Computed values

[optB88-vdW] tetragonal TaW2Mo [P4/mmm, No. 123]: DOS near EF (about ±0.4 eV) = 0.449 states/eV per atom
[DFT-PBEsol] SrMgAg5 [I-4m2], (100) surface, 3.6 Å film: computed E_gap = 0.00 eV
[DFT (LDA)] monoclinic ordered MoS0.5Se0.5Te [Pm, No. 6], V_Te⁰ defect (site 1 of 2), vs. pure elements, 36 atoms/cell (remark: doubtful: it includes the strain energy of another functional's geometry): defect formation energy = 2.66 eV
[r²SCAN+SOC] tetragonal MgAl2Se4 [P-42m, No. 111], In_Al defect, 1 of 8 replaced: computed widest DOS gap near the Fermi level EF = 2.350 eV, computed electronic gap between occupied and empty levels = 2.350 eV
[PET-OMat-S+D3(BJ) (machine-learned potential)] monoclinic InSbSe [Cm, No. 8], nanosheet, layer number N = 1: cleavage energy Ecl = 0.32 J m-2
[DFT-PBEsol] monoclinic Ga3Al2N2Sb3 [Cm, No. 8]: softest optical mode frequency at q = 0 (negative if unstable) = 40.72 cm^-1
[optPBE-vdW] monoclinic LaIrCu [C2/m, No. 12], H_i⁰ defect, 36 atoms per supercell: DOS near EF (about ±0.4 eV) = 0.524 states/eV per atom
[DFT (LDA)] monoclinic PdCo7Si2Ge2 [Pm, No. 6], V_Ge⁰ defect (site 2 of 2), 24 atoms per supercell: DOS near EF (about ±0.4 eV) = 1.174 states/eV per atom, spin polarization near the Fermi level = -33.94 %, net spin magnetic moment per cell = 8.994 μ_B, largest on-site spin moment = 1.025 μ_B